Simulation summary

Calculations on Ba3PbS4O12 (space group Pm) with DFT (PBEsol) yield an average bond length from Pb to its 9 closest atoms of 2.797 Å and an average bond length from Ba to its 9 closest atoms of 2.835 Å.